Calculated properties

Crystal	Symmetry	System	Theory	CQ(¹⁴N) [MHz]	Integrated spin magnetization in the atom's Voronoi volume [electrons]
β-Si3N4	No. 176	C interstitial defect, charge -1, spin 1/2, about Cs symmetry, nucleus: N with 3 Si at 1.69 to 1.78 Å, 2.48 Å from the atom with the most spin, mean of 2 alike	r2SCAN on HSE06 geometries	-2.12	0.036
hexagonal GaN	-	Cr substitutional on Ga, charge +1, spin 1, about C3v symmetry, nucleus: N with 4 Ga at 1.94 to 1.95 Å, 3.75 Å from the atom with the most spin, mean of 6 alike	r2SCAN on HSE06 geometries	-0.10	0.002